First-principles data

## a-InGaZnO4 cooled at a rate of 270 × 10¹² K/s, In atom (with a share of the trapped electrons; neighbours O at 2.26, 2.41, 2.52 and 2.54 Å; nearest metal In at 3.18 Å; 2.66 Å from the defect) at interstitial H (charge -1; as a hydroxyl; nearest metals Zn at 2.6 Å, In at 2.7 Å, In at 2.7 Å, In at 2.7 Å and In at 2.9 Å)
HSE06 ΔSCF on r²SCAN geometries results
remark: not checked against measurements; a learned potential made the glass; it may ionize in a larger cell; metals trap two of the electrons, and in HSE06 such forms are almost never as stable as charge +1; without the cell's charged background, about 0.2 eV higher per unit of positive charge
XPS chemical shift ΔEb of the In 3d level relative to its mean in the defect-free film: -1.00 eV